formula; symmetry; measured; theory; remark; E_f [eV/atom]
LaScAl2O6; P4/mmm, no. 123; -; DFT (PBE); -; -3.0
ordered Hf0.75Ti0.25O2; Cmmm, no. 65; -; SevenNet-0 (machine-learned potential); -; -3.3
ordered Ta0.5Nb0.5P; R-3m, no. 166; -; optB86b-vdW; doubtful: it includes the strain energy of another functional's geometry; -0.5
IrCu5Al6; Pmmm, no. 47; -; r2SCAN meta-GGA; -; -0.4
ZrTi3NbN5; I4mm, no. 107; -; MACE-MPA-0 (machine-learned potential); -; -1.6
ordered Al0.2Ga0.8As; I-4, no. 82; -; PET-OMat-S+D3(BJ) (machine-learned potential); -; -0.3
GeTiO3; Pm-3m, no. 221; -; DFT (PBE); -; -2.0
KYCo2O6; P4/mmm, no. 123; -; DFT (PBEsol); -; -1.7
zinc tin nitride; P-6m2, no. 187; -; rev-vdW-DF2; -; 0.6
VFe2Ni; R-3m, no. 166; -; DFT (PBE); -; -0.1
copper(I) telluride; Imm2, no. 44; Cu2Te (phase not stated): formation enthalpy -10 kcal/mol (298 K); RPBE; -; 0.1
magnesiochromite (magnesium chromite); -; formation enthalpy -1784.1 kJ/mol (298 K); DFT (PBEsol); not the ground state; -2.3
Li2PtPdZn4; R-3m, no. 166; -; DFT-LDA; -; -0.5
Tl2AuInCl6; P-3m1, no. 164; -; MACE-MPA-0 (machine-learned potential); -; -0.9
ordered Hf0.125Ti0.875Si; Fmmm, no. 69; -; DFT (PBEsol); -; -0.6
LiCuSn2; P-3m1, no. 164; -; DFT (PBE); -; -0.1
indium monosulfide; P6_3/mmc, no. 194; InS (Pnnm): formation enthalpy -138.1 kJ/mol (298.15 K); DFT (PBE); doubtful: it includes the strain energy of another functional's geometry; -0.3
Y3InS3Se3; R3m, no. 160; -; PBE+D3(BJ); -; -1.6
ordered Sc0.75Ga0.25N; P-6m2, no. 187; -; DFT-LDA; doubtful: it includes the strain energy of another functional's geometry; -2.0
AlPN2; R3m, no. 160; -; DFT (PBEsol); -; -0.4
RbNaCuBr4; I-4m2; -; r2SCAN meta-GGA; doubtful: it includes the strain energy of another functional's geometry; -1.2
Ba3Zr2Te7; I4/mmm, no. 139; -; LAK; doubtful: it includes the strain energy of another functional's geometry; -1.3
ZrMoNi6; Pmm2, no. 25; -; SevenNet-l3i5 (machine-learned potential); -; -0.3
WReS4; P-6m2, no. 187; -; PET-OMat-S (machine-learned potential); doubtful: it includes the strain energy of another functional's geometry; -0.5
LaIr3; R-3m; -; DFT (PBEsol); -; -0.5
Zr2NbCN2; Imm2, no. 44; -; PET-MAD-S 1.6 (machine-learned potential); -; -1.5
FeCoPdNi; Pmmm, no. 47; -; SevenNet-l3i5 (machine-learned potential); -; 0.0
Ga6Te2Se3S; Cm, no. 8; -; PET-OMAD-S+D3(BJ) (machine-learned potential); -; -0.4
HfSi2O6; C2; -; DFT (PBEsol); doubtful: it includes the strain energy of another functional's geometry; -2.9
PdCoGe2; Pmn2_1, no. 31; -; DFT-LDA; doubtful: it includes the strain energy of another functional's geometry; -0.4
WZrSe4; P3m1; -; rVV10; -; -0.7
InGaBi2; P-4m2; -; DFT (PBEsol); -; 0.1